When loss of one H atom from adsorbed CH3OH to the surface, forming CH2OH* and H*, on Si-terminated TaSi2(10-12) is calculated with harmonic transition-state theory on rev-vdW-DF2 (remark: this method missed its lab check on barriers), the decadic logarithm of the forward rate coefficient in s⁻¹ at 200 °C is 0.3, the decadic logarithm of the forward rate coefficient in s⁻¹ at 300 °C is 2.5, the decadic logarithm of the forward rate coefficient in s⁻¹ at 400 °C is 4.0, the log10 of the backward rate constant in site⁻¹ s⁻¹ at 300 °C and unit coverages is -0.2 and the log10 of the reaction probability per incident gas molecule at 300 °C is -9.2.